## SiGe (space group P-1), Co substituting for Si (next to 1 Ge and 3 Si), 1 in 16
SevenNet-l3i5 (machine-learned potential) results
substitutional energy: 0.90 eV

## γ-GaSe (space group R3m), Bi substituting for Se (site 2 of 2), 1 in 14
PET-OMAD-S+D3(BJ) (machine-learned potential) results
substitutional energy: 1.87 eV

## InBP2 (space group R3m), point defect Hg(In), 1 in every 7 substituted
PET-OMat-S (machine-learned potential) results
substitutional energy: 0.51 eV

## In3P2As (space group I-4m2), point defect S(As), 1 in every 5 substituted
DFT-PBEsol results
substitutional energy: 0.03 eV